Simulation summary

Crystal & Space group & System & Theory & Remark & Result \\
\hline
single gas-phase pair of neutral Ne and Nb atoms & - & lowest electronic state found, classical scattering, repulsive part of the potential, vs. center-of-mass energy & scalar-relativistic LDA & not checked against measurements & MTCS at 100 eV 3.05 Å²; MTCS at 300 eV 1.75 Å²; MTCS at 1000 eV 0.896 Å²; MTCS at 3000 eV 0.411 Å² \\
amorphous indium gallium zinc oxide with an atomic ratio of In:Ga:Zn = 1:1:4 & - & Zn atom (bonded to 4 O; 1.74 Å from the defect) at an O vacancy (charge +2; the missing O was bonded to 1 In, 1 Ga and 2 Zn; nearest metals Zn at 1.7 Å, Zn at 2.1 Å, Ga at 2.3 Å, In at 2.7 Å and Zn at 3.1 Å) & LAK on r2SCAN geometries & such values missed their lab check; a learned potential made the glass & ⁶⁷Zn quadrupolar coupling constant C_Q 17.6 MHz \\
amorphous In-Zn oxide (In:Zn = 1:1) & - & O atom (bonded to 1 In and 3 Zn; 3.11 Å from the defect) at an O vacancy holding one H (charge -1; as H on metal; the missing O was bonded to 1 In and 3 Zn; nearest metals Zn at 1.8 Å, Zn at 2.1 Å, In at 2.2 Å, Zn at 2.4 Å and Zn at 3.3 Å) & r²SCAN & not checked against measurements; a learned potential made the glass; it may ionize in a larger cell; metals trap two of the electrons, and in HSE06 such forms are almost never as stable as charge +1; without the cell's charged background, about 0.2 eV higher per unit of positive charge; with the core hole its sign may differ & initial-state oxygen 1s core-electron binding energy minus its mean value in the film without defects 0.00 eV; initial-state ΔBE(O 1s) vs. the same atom without the defect -0.01 eV \\
fluorinated β-Ga2O3(010), with 2.9 terminal F and 8.7 bridging F per nm² & - & band of the Ga-F stretch of F bonded to Ga (4 modes per cell), computational cell 1.4 nm² in area & rev-vdW-DF2 & - & average length of the stretching bonds 1.764 Å \\
a parallel bilayer of MoS2 in AbA AbA stacking & - & under a vertical pressure of 0.5 GPa, sites lettered from the bottom, anions in capitals & rev-vdW-DF2 & not checked against measurements; sensitive to the choice of valence shells & generalized stacking fault energy (enthalpy) relative to AbA BcB 87.82 meV per unit cell; vertical separation between the closest atomic planes of neighboring layers 3.562 Å \\
an isolated pair of neutral O and Ca atoms & - & lowest electronic state found, head-on collision, by centre-of-mass energy & scalar-relativistic PBE0 & not checked against measurements & apsis of the collision at 1 eV 1.333 Å; apsis of the collision at 3 eV 1.275 Å; apsis of the collision at 10 eV 1.137 Å; apsis of the collision at 30 eV 0.953 Å; apsis of the collision at 100 eV 0.744 Å; apsis of the collision at 300 eV 0.560 Å \\
WF$_{6}$ on a TiN(111) slab whose next N layer is fully exchanged for O & - & undissociated, 1.08 molecules/nm² & r2SCAN+rVV10 & an idealized termination & E$_{def}$(surface) 0.00 eV; E(adsorbate in adsorbed geometry) − E(relaxed free adsorbate) 0.00 eV; interaction energy of the strained adsorbate and surface in the distortion/interaction analysis -0.34 eV; nonlocal dispersion component of E$_{ads}$ -0.26 eV \\
Gd-doped wurtzite Al$_{0.83}$Sc$_{0.17}$N with Gd on 16.7% of cation sites & - & fully relaxed, one Al$_{32}$Sc$_{8}$Gd$_{8}$N$_{48}$ SQS, uniform switching through the layered hexagonal (P6_3/mmc) structure & GGA-PBEsol & - & c-axis spontaneous polarization, half the polarization change on switching 107.5 μC/cm² \\
a-InGaZnO$_{4}$ at a low density of 5.53 g/cm³ & - & Zn atom (bonded to 4 O; 2.86 Å from the defect) at interstitial H (charge -1; as H on metal; nearest metals Zn at 1.6 Å, Zn at 1.7 Å, Zn at 2.5 Å, Zn at 2.9 Å and Zn at 3.1 Å) & HSE06 on r2SCAN geometries & such values missed their lab check; a learned potential made the glass; usually not the lowest form at this charge; includes a lasting rearrangement of the glass & ⁶⁷Zn quadrupolar coupling constant C_Q 20.2 MHz \\
Si(111) slab with a single H atom adsorbed on every top-layer atom & - & band of the symmetric C-H stretch of CH3 bonded to C (3 modes per cell) at the reacting site after the step Si-H* + Hf(NEtMe)4 → Si-Hf(NEtMe)3* + HNEtMe, computational cell 1.2 nm² in area & GGA-PBEsol & not checked against measurements; the product may have lower forms; rough, from few k-points & IR intensity per cell summed over both in-plane directions 140 km/mol \\
(101)-oriented alpha-cristobalite SiO$_{2}$ with 4.9 Q3 Si-OH surface sites per nm² & - & band of the Hf-N stretch of N bonded to two C and Hf (mixed with the rock of CH3 bonded to N; one mode per cell) at the reacting site before the step O-Hf(C5H5)(NMe2)2* → O-HfH(C5H5)(NMe2)* + MeN=CH2 (earlier: HfCp(NMe2)3 binds at O-H and loses NMe2 as HNMe2), computational cell 1.6 nm² in area & GGA-PBEsol & such values missed their lab check in r2SCAN+rVV10 & harmonic vibrational wavenumber ν̃ 528 cm⁻¹ \\
MoO$_{2}$Cl(ads) → MoOCl(ads) + O(ads) on the Mo(111) surface & - & - & rev-vdW-DF2 & this method puts whole depositions too far uphill & reaction energy relative to isolated adsorbed species, without coadsorbate interactions 0.34 eV \\
monoclinic HfO2 & P21/c & vacancy of Hf next to a vacancy of O, charge -1, spin 1/2, on the O site with 3 Hf at a mean 2.08 Å, about C1 symmetry, nucleus: Hf with 7 O at 2.05 to 2.23 Å, 2.19 Å from the atom with the most spin & r2SCAN on HSE06 geometries & this charge is never the stable one & site spin magnetisation (Voronoi-cell integration) -0.012 electrons \\
a-Si$_{3}$N$_{4}$ surface bearing 4.3 NH$_{2}$ groups and 4.3 NH groups per nm² & - & reaction NH2* + OctPO3H2 → C8H18O3P* + NH3 (OctPO3H2 = octylphosphonic acid), lateral cell area 2.33 nm², under 10 Pa of gas & transition-state theory on ωB97M-V//r2SCAN+rVV10 & not checked against measurements; its edge-sharing tetrahedra may be unusually reactive; one patch of a glass that a learned potential made; other bonds change too; the slab has a lower form; with estimated vibrations & Arrhenius activation energy for desorption of the gaseous product at 250 °C 0.69 eV; log10 k in s⁻¹ for the product desorption step at 250 °C 9.7 \\
Pt & Fm-3m & free-standing 1.81 nm thick (111) film, 8 atomic layers & GGA-PBEsol & not checked against measurements & formation energy per atom relative to the parent bulk crystal at 0 K 0.192 eV atom⁻¹; effective surface energy γ$_{eff}$ at 0 K (excess energy per nominal area) 1.85 J/m^2 \\
4H-SiC & P63mc & interstitial N next to interstitial O, 4H polytype, charge +1, on the C site with 4 Si at 1.89 Å, atom: O with 1 C at 1.46 Å and 2 Si at 1.68 to 1.73 Å, part of the defect & r2SCAN ΔSCF & such values missed their lab check & O 1s core-level binding energy shift relative to substitutional O on the C site in charge state +2 -0.42 eV; O 1s initial-state CLS vs. O_C (q = +2) -1.37 eV; final-state screening term in ΔE$_{B}$(O 1s) relative to O_C(q = +2) 0.95 eV \\
aqueous conversion of [Co(NH2OH)2(H2O)4]²⁺ (octahedral, quartet, ligand bound by 1 O on N and 1 amine N, protonated at O on N and amine N) to [Co(NH2OH)2(H2O)3]²⁺ (trigonal bipyramidal, quartet, ligand bound by 2 O on N, protonated at amine N ×2) & - & balanced by liquid water; ligand, in any protonation state: hydroxylamine & r2SCAN-D4/SMD//B3LYP-D4 with no outer waters & not checked against measurements & standard Gibbs energy change (ΔG°, 25 °C) 16.0 kJ mol⁻¹ \\
prereaction complex for the ligand exchange MoF$_{6}$(g) + AlH$_{3}$(g) → MoHF$_{5}$(g) + AlH$_{2}$F(g) & - & total electron spin 0 & ωB97X-D3(BJ) & - & Al–F distance (bond formed in the reaction) 2.11 Å; Mayer bond order of the Al–F bond formed in the reaction 0.20 \\
amorphous Ga-Zn oxide (Ga:Zn = 2:1) & - & Ga atom (bonded to 4 O; 3.65 Å from the defect) at interstitial H (charge -1; as H on metal; nearest metals Ga at 1.6 Å, Zn at 1.8 Å, Ga at 2.9 Å, Ga at 3.2 Å and Zn at 3.2 Å) & r²SCAN & not checked against measurements; a learned potential made the glass; usually not the lowest form at this charge; includes a lasting rearrangement of the glass; without the cell's charged background, about 0.2 eV higher per unit of positive charge; with the core hole its sign may differ & initial-state gallium 1s core-electron binding energy minus its mean value in the film without defects 0.04 eV; initial-state ΔBE(Ga 1s) vs. the same atom without the defect 0.13 eV \\
gaseous AlCl(OiPr) & - & name: chloro(isopropoxo)aluminium & r2SCAN-D4//ωB97X-D3(BJ) & not checked against measurements & vertical IP 8.47 eV; adiabatic IE with rearrangement upon ionization 7.11 eV; EA_vert 1.20 eV; AEA 1.77 eV; vertical detachment energy of the anion 2.27 eV \\
Rh_Si in the surface plane of C54-TiSi$_{2}$(111) (Si termination) & - & a < b < c setting & BEEF-vdW on rescaled rev-vdW-DF2 geometries & the same calculation in rev-vdW-DF2 missed its lab check on pure metals; the clean surface is partly reconstructed & reaction energy ΔE for host + Rh(s) → Rh-substituted host + Si(s) 0.25 eV; solute segregation energy (zero at the corresponding site 4.4 Å deep, negative where this site is more stable) -0.28 eV \\
aqueous cleavage of the Sb-O bond of Sb(OH)2-OSb(OH)2 (a cluster model of the native oxide of a III-V compound of Sb) by H3PO4 & - & 1 M etchant, 3 more waters treated explicitly, associative channel & ωB97M-V/SMD//B3LYP-D4 & this method missed its lab check & electronic energy of the entrance-channel complex relative to the separated-reactant asymptote -60.8 kJ mol⁻¹; electronic energy ΔE of transition state 1 (hydrogen transfer and Sb–O bond formation) referenced to the free reactants -43.1 kJ mol⁻¹; electronic energy of INT (adduct) relative to infinitely separated reactants -66.5 kJ mol⁻¹; electronic energy of the post-reaction complex with respect to the separated reactants -56.6 kJ mol⁻¹ \\
WN (tungsten mononitride) & Pm$\bar{3}$m, No. 221 & Ti interstitial defect & RPBE on r2SCAN geometries & not checked against measurements & dissolution energy of Ti, referenced to bulk Ti -2.22 eV \\
bare W(110) & - & C atom (in C2H6N; bonded to 3 H and N; one of 2 alike) of reacted Ta(NMe2)5 (split into C8H24N4Ta (on W) and C2H6N (on W)), coverage 0.88 per nm² & r2SCAN+rVV10 & other products may be lower & shortest C–H bond length 1.09 Å; largest bonded C–H distance 1.11 Å; C-N bond distance 1.47 Å; height along the surface normal, measured from the adsorbate-free slab's topmost heavy atom 2.6 Å \\
gas-phase dissociation Et2S2 → CH3CH2SSCH2 + CH3 & - & parent molecule: diethyl disulfide & ωB97M-V//ωB97X-D3(BJ) & not checked against measurements & dissociation energy at 0 K 3.57 eV \\
splitting of surface-bound Al(CH$_{3}$CH(CH$_{2}$)CH$_{3}$)I into adsorbed Al(CH$_{3}$CH(CH$_{2}$)CH$_{3}$) and one iodine adatom on an Al$_{3}$Ti(110) slab terminated by aluminum & - & - & RPBE//rev-vdW-DF2 & this method puts whole depositions too far uphill & reaction energy relative to isolated adsorbed species, without coadsorbate interactions 0.04 eV \\
AlHCl adsorbed on Al/Rh-terminated RhAl(110) & - & - & optB88-vdW//rev-vdW-DF2 & the same calculation in rev-vdW-DF2 missed its lab check; a bond is so stretched that an adsorbate may be little more than its pieces & E$_{form}$ (ref. Al(s), HCl(g)) -3.06 eV \\
reaction CO2* → CO* + O* on Al/Ni-terminated NiAl(110) precovered with 4.3 CO per nm² & - & slab area 0.94 × 10⁻¹⁴ cm² per cell & harmonic transition-state theory on optB88-vdW//rev-vdW-DF2 & the same calculation in rev-vdW-DF2 missed its lab check on clean surfaces' barriers; the saddle is mainly another motion than the bond's breaking & decadic logarithm of the forward rate coefficient in s⁻¹ at 200 °C 7.8; decadic logarithm of the forward rate coefficient in s⁻¹ at 300 °C 8.7; decadic logarithm of the forward rate coefficient in s⁻¹ at 400 °C 9.3; log10 of the reverse reaction rate per site in s⁻¹ at unit coverages and 300 °C -0.8 \\
organosilicate glass (SiCOH) with two methyl groups to three Si (modelled as Si27C18O45H54) & - & reaction Si-CH3 + H2 → Si-H + CH4 of one molecule with one Si-CH3 bond, at one 1.84 Å bond picked as typical, with the attacked Si bonded to 3 O and 1 C, and the leaving C to 3 H and 1 Si at angles of 110°, 110° and 111° to the bond, before the molecule comes & r2SCAN+rVV10 & the glass is a bond-switching model & Bader effective charge of the Si being attacked 3.15 e; Bader charge on the leaving C atom -0.76 e \\
Si (Fd-3m) with As on 1.85% of the Si sites (9.2×10²⁰ cm⁻³) & - & periodic array of neutral dopants, at the undoped r2SCAN lattice, no spin-orbit coupling & HSE06 on r2SCAN geometries & this method missed its lab check & calculated shift in band-gap energy when the undoped host is given as many electrons, balanced by a uniform positive background charge -0.031 eV; optical effective mass of the undoped host with the same number of electrons added in a jellium background 0.352 m_e; unscreened ω$_{p}$ of the jellium-compensated pristine host at equal electron concentration 1.90 eV \\
amorphous Al$_{2}$O$_{3}$ surface with an OH density of 7.2 nm⁻² & - & tetrakis(dimethylamido)molybdenum adsorbed on a full inhibitor layer of (dimethylamino)trimethylsilane (bound by SiMe3(NMe2) + H* → SiC3H9* + C2H7N; 2.7 per nm²), less one molecule per cell,, 1.11 nm² of surface per supercell & transition-state theory on rev-vdW-DF2//r2SCAN+rVV10 & not checked against measurements; one patch of a glass that a learned potential made; the slab has a lower form; with estimated vibrations & E$_{a}$(molecular desorption, 250 °C) in the Arrhenius rate law 0.66 eV; log10 k$_{des}$ (k$_{des}$ in s⁻¹) for desorption of the intact molecule at 150 °C 10.8; log10 k$_{des}$ (k$_{des}$ in s⁻¹) for desorption of the intact molecule at 250 °C 12.3 \\
wurtzite Al$_{0.75}$Sc$_{0.25}$N alloyed with Ca and Zr at 2.08% and 2.08% of the cation sites, respectively & - & cell and ions relaxed to zero stress, one Al$_{34}$Sc$_{12}$ZrCaN$_{48}$ SQS cell, single ferroelectric domain & LDA & not checked against measurements & stiffness matrix element C11 312 GPa; stiffness matrix element C12 153 GPa; stiffness matrix element C13 136 GPa; stiffness matrix element C33 223 GPa; stiffness matrix element C44 98 GPa \\